Calculated properties

C16H14N4OS [P-1] by r²SCAN+rVV10 → magnitude of C_Q(S) 36.7 MHz, highest-frequency S NQR line 20.9 MHz